Q: What does r2SCAN on r2SCAN+rVV10 geometries give for a surface Ni atom (bonded to 4 Si, and to Hf of the adsorbate; 0.1 Å below the adsorbate-free surface's top heavy atom) beside intact adsorbed Hf(NMe2)4 on bare NiSi(010), in the setting Pnma, whose b is the shortest axis (coverage 0.44 per nm²) (remark: the thin slab distorts; the surface is metastable, as it has a lower form; partly dissociated, with a bond stretched by over 18%)?
A: The ground-state partial charge on Ni from Bader analysis is -0.69 e and the net Bader charge of the core-ionized nickel atom, core-hole charge included is -0.28 e.

Task: estimate the r²SCAN result for interstitial Ni in Nb4N3 (space group I4/mmm).
Answer: net Bader charge of nickel -1.21 e, Ni site moment, m(Ni) 0 Bohr magnetons, trace of the relaxation volume tensor 10.2 Å³ and nearest Ni–Nb separation 2.27 angstrom

Task: estimate the r²SCAN result for Ni_Ti in TiRu (space group Pm3̄m).
Answer: net Bader charge of nickel 0.00 e, Ni site moment, m(Ni) 1.16 Bohr magnetons, trace of the relaxation volume tensor -3.4 Å³, nearest Ni–Ru separation 2.68 angstrom and nearest Ni–Ti separation 2.98 angstrom

Q: What does r²SCAN give for an extra Ni atom in organosilicate glass (SiCOH) with CH₂ as a quarter of its bridges (+1 charge state, average over supercells) (remark: the glass is a bond-switching model)?
A: The QTAIM charge of Ni at the start of migration is 0.74 e, the total spin moment at the initial state (IS) of the hop is 1 Bohr magnetons, the distance between Ni and the closest neighboring atom in the initial configuration for migration is 1.86 angstrom and the host strain energy at the start of the migration path is 0.58 eV.